Calculated properties

When lead lutetium bismuth telluride (PbLu$_6$Bi$_9$Te$_{24}$) (Cm) is calculated with r²SCAN+rVV10, the bulk modulus B is 29 GPa.

When intermetallic RhCuGa$_2$ (10$\bar{2}$) (P2$_1$) is calculated with r²SCAN+rVV10, the surface formation energy is 1.70 J/m^2.

We ran DFT-r2SCAN on Zn$_3$AlAsSe$_3$ (C222$_1$) and found that its computed bandgap is 1.94 eV.

When thorium germanide (ThGe) (P6$_3$/mmc) is calculated with DFT-r2SCAN, the ΔE$_f$ is -0.85 eV per atom.

When strontium oxide (SrO) (P$\bar{3}$m1) is calculated with revTPSS, the computed direct band gap is 3.37 eV. In experiments on SrO (NaCl structure, Fm-3m), the smallest direct gap is 5.79 eV (2 K, at X).

When Sb$_{Te}$ in lithium aluminum telluride (LiAlTe$_2$) (I$\bar{4}$2d) is calculated with the study of a defect (r²SCAN+rVV10, along one configuration coordinate), the RT width of the acceptor PL band is 0.34 eV and the Huang-Rhys factor of the defect is 11.4.

When cobalt vanadium oxide (CoVO$_4$) (I4$_1$md) is calculated with r²SCAN+U, the computed direct band gap is 1.36 eV.

We ran DFT-r2SCAN on Ru$_3$Ge$_4$As$_3$ (Im$\bar{3}$m) and found that its theoretical density is 8.34 g cm⁻³, its formation energy ΔE$_{cp}$ relative to the most competing phases is 92 meV/atom, its cohesion energy is 4.53 eV per atom and its N(E$_F$) is 0.02 per eV per atom.

When nickel gallium silicide (Ni$_7$Ga$_4$Si$_3$) (R3) is calculated with DFT-r2SCAN, the net magnetization is 0.00 μ_B/atom.

We ran DFT-HSE06 on barium magnesium copper phosphide (Ba$_2$Mg$_2$CuP$_3$) (P6$_3$/mmc) and found that its computed direct band gap is 1.63 eV.

When Ti2BC (Pmmm) (no spin) is calculated with DFT-r2SCAN, the theoretical density is 4.68 g cm⁻³, the cohesion energy is 6.72 eV per atom and the N(E$_F$) is 0.34 per eV per atom.

We ran DFT-HSE06 on Ba$_3$Sb$_2$O$_8$ (R$\bar{3}$m) and found that its computed direct band gap is 4.64 eV and its computed SOC-corrected band gap is 4.62 eV.

We ran DFT-r2SCAN on strontium lanthanum aluminum oxide (SrLa$_7$Al$_8$O$_{24}$) (Pm$\bar{3}$m) and found that its volume is 10.9 Å³ per atom.

When YScCoRuGa$_2$ (Pmc2$_1$) is calculated with DFT-r2SCAN, the theoretical density is 6.79 g cm⁻³, the formation energy ΔE$_{cp}$ relative to the most competing phases is 76 meV/atom, the cohesion energy is 4.66 eV per atom and the N(E$_F$) is 0.70 per eV per atom.

When a (11$\bar{2}$6) slab of titanium silicide (Ti$_5$Si) (R32) is calculated with DFT-r2SCAN, the surface formation energy is 2.25 J/m^2.

We ran DFT-r2SCAN on HgCdOSe (Pca2$_1$) and found that its theoretical density is 7.89 g cm⁻³, its formation energy ΔE$_{cp}$ relative to the most competing phases is 127 meV/atom and its cohesion energy is 2.36 eV per atom.

We ran r²SCAN+rVV10 on strontium bismuth iodide (Sr$_3$BiI$_3$) (Pm$\bar{3}$m) and found that its theoretical density is 4.76 g cm⁻³, its formation energy ΔE$_{cp}$ relative to the most competing phases is -12 meV/atom and its cohesion energy is 3.52 eV per atom.

We ran r²SCAN+rVV10 on intermetallic La$_2$Th (P6/mmm) and found that its theoretical density is 8.33 g cm⁻³, its formation energy ΔE$_{cp}$ relative to the most competing phases is 53 meV/atom, its cohesion energy is 4.89 eV per atom and its N(E$_F$) is 1.26 per eV per atom.

When VGaAl2 (I4/mmm) is calculated with r²SCAN+rVV10, the bulk modulus B is 131 GPa.

When CuV(PO$_4$)$_2$ (P2$_1$/m) is calculated with DFT-HSE06, the computed bandgap is 2.74 eV.

We ran r²SCAN+rVV10 on In$_7$SiCAs$_7$S$_{32}$ (P1) and found that its modulus of elasticity in shear is 13 GPa and its Young's modulus is 34 GPa.

We ran r²SCAN+rVV10 on neutral V$_{Te}$ in lithium strontium bismuth telluride (LiSr$_4$BiTe$_3$) (Pmmn) (Te-rich chemical potentials) and found that its E$_{form}$ is 4.64 eV.

We ran DFT-r2SCAN on α-trisodium phosphate (P$\bar{4}$2$_1$c) and found that its theoretical density is 2.79 g cm⁻³, its formation energy ΔE$_{cp}$ relative to the most competing phases is -149 meV/atom and its cohesion energy is 4.62 eV per atom. As measured, Na3PO4 (P-421c) has a cohesive energy of 3550.7 kJ/mol (enthalpy of atomisation at 298 K).

When cesium scandium telluride (CsSc$_3$Te$_5$) (C2/m) is calculated with r²SCAN+rVV10, the ΔE$_f$ is -1.48 eV per atom.